Relaxed structures from a DFT study of the aqueous cleavage of the Ga-O bond of Ga(OH)2(H2O)-OSi(OH)3 (a cluster model of a silicate of Ga) by HCl; 3 further explicit waters, its parts already together

They can include metastable forms and fragments. Learned potentials proposed many of the starting structures.

The reactants' complex (1 Cl, 1 Ga, 14 H, 10 O and 1 Si atoms, singlet), relaxed in B3LYP-D4 in a continuum of water:
27
pbc="F F F"
O -2.36 1.293 -2.271
Si -1.909 0.717 -0.796
O -1.958 2.037 0.211
O -3.025 -0.411 -0.387
O -0.417 0.167 -0.721
Ga 1.206 0.384 0.185
O 0.394 -0.426 1.92
O 2.887 0.555 0.983
O 1.797 -1.437 -0.533
Cl -1.941 -2.404 1.726
O 0.612 2.293 0.858
O -0.152 -3.194 -0.709
O 1.934 1.295 -1.587
H -2.594 0.65 -2.957
H -2.744 2.601 0.25
H -2.747 -1.064 0.301
H -0.35 -1.085 1.841
H 3.02 1.436 1.358
H 2.527 -1.83 -0.029
H 1.071 -2.135 -0.59
H 1.243 1.734 -2.111
H -0.368 2.398 0.744
H 0.795 2.435 1.801
H -0.749 -3.027 0.06
H 1.062 -0.831 2.497
H 0.14 -4.113 -0.608
H 2.625 1.962 -1.438
